First-principles data

triclinic ordered Hf<sub>0.875</sub>Ti<sub>0.125</sub>O<sub>2</sub>(001) slab (P1); DFT (r2SCAN); surface formation energy: 1.51 J/m²